Mo2B2TeSe5 (space group No. 156) by r2SCAN with spin-orbit coupling → valence-band-edge spin splitting calculated with r²SCAN 0.000 meV, Rashba parameter at the VBM (r2SCAN) 0.00 eV Å, conduction-band-edge spin splitting calculated with r²SCAN 20 meV, r2SCAN VBM valley splitting 0.000 meV
AgZnAlO3 (space group R3m), wavelength: 1064 by crystal optics for second-harmonic generation (r2SCAN's bands, shifted to HSE06's gap) → Δn(1064 nm) 0.036, shortest wavelength generated by phase-matched frequency doubling 763 nm
Rb2BeSe2 (space group Ibam) by r2SCAN+rVV10 → static εr 7.1
CsCuICl2 (space group I4/mcm) by r2SCAN+rVV10 → optical transmission window width above the lowest-energy plasmon 0.20 eV, width of the energy window where the principal components of Re ε differ in sign 1.71 eV, CIE 1976 a,b chroma 29, CIELAB lightness 40, CIELAB a* 29, yellowness (b*) 1
Rb2Te2 (space group Pbam) by r2SCAN+rVV10 with independent particles and HSE06's gap → ε∞ (IPA) 5.66, spread in the absorption edge across light polarizations 1.09 eV, photovoltaic efficiency limit for an absorber thickness of 30 nm 9.1 %, optical absorption coefficient α at 589 nm 0.19 per μm
NaTlMg2F6 (space group R3) by r²SCAN → computed Eg^dir 5.57 eV
LaAuO2 (space group No. 194) by r²SCAN → high-frequency dielectric constant 4.74, wavenumber of the softest optical phonon 17 cm-1, maximum vibrational wavenumber 655 cm-1
TiIn (space group P4/mmm) by GGA-PBEsol → electrical resistivity at 300 K 16.5 μΩ·cm
Li3Pd2Bi2 (space group No. 160) by r²SCAN → heat of formation -0.51 eV/atom
TlZnMoO4(OH) (space group No. 19) by r²SCAN → calculated density 5.93 g/cm³, formation energy with respect to competing phases -10 meV per atom, E_coh per atom 4.54 eV/atom
CuCd2I5 (space group No. 63) by HSE → computed Eg^dir 2.51 eV
6R-PbI2 by DD-RSH-CAM with spin-orbit coupling → computed Eg^dir − Eg (DD-RSH-CAM) 0.00 eV
ordered Ba0.25Sr0.75 (space group No. 221) by GGA-PBEsol → heat of formation 0.01 eV/atom
HAsO2 (space group No. 4) by r2SCAN+D4 → magnetic moment per atom 0.00 Bohr magnetons per atom
Rh2O3 (space group R-3c), temperature: 300 by Boltzmann equation in PET-MAD, on a structure that the potential relaxed and DFT didn't → mean LTC at 300 K (phonon Boltzmann equation, machine-learned force field) 62.35 W/(m·K), largest eigenvalue of the κl tensor at 300 K (MLIP + BTE) 63.64 W/(m·K), lattice thermal conductivity along the least conductive direction at 300 K (BTE, machine-learned potential) 59.77 W/(m·K), max-to-min anisotropy ratio of the phonon thermal conductivity at 300 K from BTE calculations with a machine-learned force field 1.06, average lattice thermal conductivity without isotope scattering at 300 K from the Boltzmann transport equation with a machine-learned interatomic potential 62.38 W/(m·K), MLIP-BTE average phonon linewidth normalized by frequency at 300 K 0.5 %
YB6 (space group No. 221) by r²SCAN → heat of formation -0.46 eV/atom